DFT results

According to rev-vdW-DF2, Br in place of one Ni atom 1.7 Å below the ferromagnetic Ni(100) surface (Br relaxes off the site) (remark: this method missed its lab check on pure metals; metastable, as the impurity lies over 1 eV lower away from the site) has a ΔE_sub for μ(Br) = E(HBr gas) − ½ E(H2 gas) and μ(Ni) = E(FM solid Ni) of 2.53 eV and a solute segregation energy (zero at the corresponding site 5.2 Å deep, negative where this site is more stable) of -0.03 eV.